First-principles data

wurtzite AlN (space group P63mc), Ga on Al's site next to O on N's site, charge 0, spin 1/2, about Cs symmetry, nucleus: Al with 4 N at 1.87 to 1.90 Å, 6.27 Å from the atom with the most spin, mean of 2 alike
functional: HSE
remark: this charge is never the stable one; rough, as it's sensitive to the k-mesh; the isotropic part lacks core polarization
²⁷Al isotropic hyperfine coupling constant: 7.76 MHz
axial part b of the aluminum-27 hyperfine interaction (A∥ = A_iso + 2b): -0.12 MHz